Calculated properties

NaCaMnBr6 (P312) / r²SCAN+U+rVV10 / Vzz at the Br nucleus 27.3 ×10²¹ V/m² / asymmetry parameter η of the Br EFG tensor 0.46 / abs(CQ) for Br 204 MHz / highest NQR transition frequency for Br 105 MHz
Ba2SrRhO6 (Fm-3m) / r2SCAN / maximum integrated spin magnetization within an atomic sphere 1.29 Bohr magnetons
Hf2CoB2 (Cmmm) / r2SCAN / Hf 5d orbital occupancy per atom 3.0 / barycentre of the filled part of the Hf 5d band referenced to the Fermi energy -2.67 eV / Co 3d orbital occupancy per atom 7.7 / barycentre of the filled part of the Co 3d band referenced to the Fermi energy -2.24 eV / B 2p orbital occupancy per atom 2.6 / barycentre of the filled part of the B 2p band referenced to the Fermi energy -3.78 eV
FeRu3Al4 (I4/mmm) / r2SCAN / nearest-neighbour Ru–Al distance 2.52 Å / nearest-neighbour Fe–Al distance 2.59 Å
Li3YAc2Se6 (C2/m) / r²SCAN + SOC / spin splitting of the valence band 0.00 meV / valence-band spin-splitting coefficient α 0.00 eV Å / SOC-induced conduction-band spin splitting 0.00 meV / coefficient α of the linear-in-k spin splitting in the conduction band 0.00 eV Å
TaRu2Zn (P4/mmm) / r2SCAN / reflectance trough wavelength 400 nm / reflectivity at the bottom of the spectral dip 56 %
C9H11N3O2S (Cc) / r²SCAN+rVV10 shifted to the HSE06 gap / direct absorption onset at α = 1 μm⁻¹ 3.33 eV / calculated excess of the optical onset over the energy gap 0.00 eV / direct absorption onset at α = 10 μm⁻¹ 3.34 eV / direct absorption coefficient at 589 nm 0.00 per μm / maximum theoretical PV efficiency for a 0.5-micrometer-thick absorber (direct absorption only) 2.1 %
HfRhBi (F-43m) / r2SCAN / shear modulus G 56.8 GPa / elastic modulus (E) 150 GPa / Poisson's coefficient ν 0.32 / mass density 12.6 g/cm^3 / bulk modulus 139 GPa / A^U 0.00
antimony pentoxide (Sb2O5) (C2/c), 121Sb Mössbauer spectroscopy / r2SCAN / isomeric shift of Sb referred to InSb 8.25 mm/s / quadrupolar coupling constant at the Sb nucleus 3.06 mm/s / Vzz at the Sb nucleus -6.97 ×10²¹ V/m² / asymmetry parameter η of the Sb EFG tensor 0.83
HfZrAu2Ga2 (P-6m2) / r2SCAN / abs(CQ) for Zr 21.1 MHz / highest NQR transition frequency for Zr 6.34 MHz / Vzz at the Ga nucleus 6.75 ×10²¹ V/m² / asymmetry parameter η of the Ga EFG tensor 0.00 / abs(CQ) for Ga 27.9 MHz / highest NQR transition frequency for Ga 14.0 MHz
Mg2RhIn (P63/mmc) / r2SCAN / rhodium 4d density of states at the Fermi energy per eV per rhodium atom 0.63 / indium 5s density of states at the Fermi energy per eV per indium atom 0.078 / indium 5p density of states at the Fermi energy per eV per indium atom 0.87
PtCuSb (Cmce) / HSE06 / calculated electronic band gap 0.0 eV
CaLaRu2Ge2 (P4mm) / r2SCAN / calcium 3d density of states at the Fermi energy per eV per calcium atom 0.54 / lanthanum 5d density of states at the Fermi energy per eV per lanthanum atom 0.98 / lanthanum 4f density of states at the Fermi energy per eV per lanthanum atom 0.083 / ruthenium 4d density of states at the Fermi energy per eV per ruthenium atom 0.52 / germanium 4s density of states at the Fermi energy per eV per germanium atom 0.014 / germanium 4p density of states at the Fermi energy per eV per germanium atom 0.35
TlCuSb2S4 (Cmcm) / r2SCAN / antimony 5s band centre (filled states only, valence band top at zero) -8.58 eV / Sb 5p orbital occupancy per atom 2.3 / S 3p orbital occupancy per atom 4.7 / sulfur 3p band centre (filled states only, valence band top at zero) -3.38 eV
Sc2PdIn (P4/mmm) / r2SCAN / D(EF) 0.60 per eV per atom
LaPt2Au3 (Imm2) / r2SCAN / Au 5d orbital occupancy per atom 9.6 / barycentre of the filled part of the Au 5d band referenced to the Fermi energy -4.52 eV
Fr2Ag2TiSe4 (C222) / r²SCAN+rVV10 / calculated direct gap Eg^dir 2.01 eV / calculated energy gap including spin-orbit interaction 1.58 eV / calculated minimum vertical band gap in the presence of SOC 2.01 eV
Ba3In2 (P43212) / r2SCAN / D(EF) 0.85 per eV per atom
Tl2Ac2US6 (C2/m) / r²SCAN+rVV10 / hole effective mass along the b axis 19 mₑ / mh* (10° from c*) 28 mₑ
wolframite-type MnMoO4 (P2/c) / r²SCAN + SOC / anisotropy constant K 0.016 MJ/m³ / magneto-crystalline anisotropy energy E_MCA 0.0067 meV per magnetic atom
RbSnSb (R3m) / HSE06 / calculated electronic band gap 0.8 eV
Na4FeI6F (F-43m) / r²SCAN+U+rVV10 / maximum integrated spin magnetization within an atomic sphere 3.94 Bohr magnetons
PuSbTe (P4/nmm) / r²SCAN+rVV10 / plasma frequency ωp 1.86 eV / root-mean-square Fermi velocity 5.46 ×10⁵ m/s / bulk resistivity × electron mean free path 89.6 ×10⁻¹⁶ Ω m² / min. plasma freq. 0.52 eV / highest plasma frequency ωp in any direction 2.25 eV / electrical resistivity times electron mean free path (ρ·λ) for transport along the best axis 62.4 ×10⁻¹⁶ Ω m²
C12H8Cl2FeO4S8 (P-1) / r²SCAN+rVV10 / shear modulus G 7.3 GPa / elastic modulus (E) 19.0 GPa / Poisson's coefficient ν 0.31 / mass density 2.04 g/cm^3 / bulk modulus 15.2 GPa / A^U 4.0
CsMoCl6 (R3m) / r²SCAN+U+rVV10 / formation energy -1.3 eV atom⁻¹
AgInTeS (I212121) / r²SCAN+rVV10 / Vzz at the Te nucleus -24.8 ×10²¹ V/m² / asymmetry parameter η of the Te EFG tensor 0.86 / Vzz at the S nucleus -8.40 ×10²¹ V/m² / asymmetry parameter η of the S EFG tensor 0.45 / abs(CQ) for S 14.1 MHz / highest NQR transition frequency for S 7.29 MHz
YBiO4 (P21/c) / r2SCAN / hole effective mass along the b axis 2.5 mₑ / mh* (8° from c*) 7.3 mₑ / hole eff. mass (8° from a) 16 mₑ
CaPt2Al5 (Immm) / r2SCAN / average net Bader charge per Ca atom 1.43 e / average net Bader charge per Pt atom -4.27 e / average net Bader charge per Al atom 1.42 e
TaSeBr (C2/m) / r²SCAN+rVV10 / Ta 5d orbital occupancy per atom 3.9 / barycentre of the filled part of the Ta 5d band referenced to the Fermi energy -2.93 eV / Se 4p orbital occupancy per atom 4.3 / barycentre of the filled part of the Se 4p band referenced to the Fermi energy -3.33 eV / Br 4p orbital occupancy per atom 5.2 / barycentre of the filled part of the Br 4p band referenced to the Fermi energy -4.88 eV
La2Pd3Al5 (Ibam) / r2SCAN / volume-normalized absorption cross section of a small nanosphere in water (400–700 nm) 19 μm²/μm³ / volume-normalized absorption cross section of a small nanosphere in water (700–1350 nm) 5.9 μm²/μm³
Tl3Mn2ScTe6 (C2/m) / r²SCAN+rVV10 / μ_0M_s 0.28 T / spin polarisation at the Fermi level 82 %
germanium arsenide (GeAs) (R-3m) / r²SCAN+rVV10 / real dielectric function ε1(633 nm) 18 / ε2 at 633 nm 5.3